DFT results

r²SCAN+rVV10 gives K3(O2)I (No. 123) a net moment of 0.00 μB per atom.
r2SCAN meta-GGA predicts that MnNi2Pt (No. 123) has a density of 12.15 g/cm³, an energy above competing phases of 22 meV/atom, a cohesive energy of 4.91 eV/atom and a states at Fermi level of 0.47 per eV per atom.
derived from HSE06 and from r²SCAN's bands fitted to HSE06's (with spin-orbit coupling) predicts that InGa18AlN20 (No. 25) (temperature: 300, bands: hse06, carriers: holes, doping: 19) has a theoretical band gap with spin-orbit coupling of 2.56 eV.
r2SCAN meta-GGA gives Co7Pt (No. 225) a volume of 11.6 Å³ per atom.
r²SCAN+rVV10 predicts that SnGeSeS (R3m) has a net moment of 0.00 μB per atom.
r²SCAN+rVV10 gives the (110) surface of In4As3Te (I-42m) a surface energy of 0.57 J/m².
r2SCAN meta-GGA gives Mn4Al3Si5 (No. 99) an energy of formation of -0.25 eV per atom.
r2SCAN meta-GGA gives Zr2BeAl3 (No. 194) a logarithmic mean energy of the phonons that couple of 24.2 meV and a product of λ and the phonons' mean square energy in r2SCAN of 132 meV².
MPB, on r²SCAN with the gap of HSE06 predicts that BeB2 (F-43m) has a least pitch of two waveguides at 1550 nm of 949 nm.
PBE0 gives AcZrNbO6 (No. 149) an electronic permittivity of 3.90, a lowest optical vibration at Γ of 77 cm⁻¹ and a highest vibration at Γ, with the longitudinal shift of 736 cm⁻¹.
r2SCAN meta-GGA gives Ba3SrGa3Al3O12Te (No. 146) a density of 4.08 g/cm³, an energy above competing phases of 23 meV/atom and a cohesive energy of 5.57 eV/atom.
HSE06 hybrid DFT predicts that Na2BeSi5 (No. 122) has a theoretical band gap of 0.93 eV.